Simulation summary

DFT-PBEsol run on (111)-oriented SrTiO3/LaScO3 perovskite superlattice, 1 and 1 cation planes in turn, stress-free, space group Pc (remark: not checked against measurements) finished: lowest Γ-point optical phonon frequency (40-atom cell, no LO-TO splitting) = 71 1/cm, highest optic-mode wavenumber at the Brillouin-zone centre (cell of 40 atoms, LO–TO splitting omitted) = 742 1/cm
DFT-PBEsol run on periodic stack of TiO2 and SiO2 (110) layers sharing one rutile lattice, 2 and 1 cation planes in turn, stress-free, space group Cmmm (remark: not checked against measurements; functionals give different space groups) finished: lowest Γ-point optical phonon frequency (36-atom cell, no LO-TO splitting) = 27 1/cm, highest optic-mode wavenumber at the Brillouin-zone centre (cell of 36 atoms, LO–TO splitting omitted) = 856 1/cm
DFT-PBEsol run on oxygen-deficient Y-doped rutile TiO2 (2 Ti-site Y and 1 O vacancy in 8 f.u.), lowest arrangement found, (001) film at -2% biaxial strain, space group Imm2 (remark: not checked against measurements) finished: lowest Γ-point optical phonon frequency (23-atom cell, no LO-TO splitting) = 22 1/cm, highest optic-mode wavenumber at the Brillouin-zone centre (cell of 23 atoms, LO–TO splitting omitted) = 838 1/cm
DFT-PBEsol run on rutile TiO2 supercell (16 formula units) containing 1 interstitial H plus 1 Ga substituting for Ti, lowest arrangement found, stress-free, space group P1 (remark: not checked against measurements; the rutile cell can't hold a distortion that may lower it) finished: lowest Γ-point optical phonon frequency (49-atom cell, no LO-TO splitting) = 44 1/cm, highest optic-mode wavenumber at the Brillouin-zone centre (cell of 49 atoms, LO–TO splitting omitted) = 3280 1/cm